{"formula": "LuSbPNF2", "sg": "Pmm2", "case": "1 + 1 superlattice", "xc": "DFT (PBE)", "average distance between P and its 2 nearest neighbours [angstrom]": 2.509}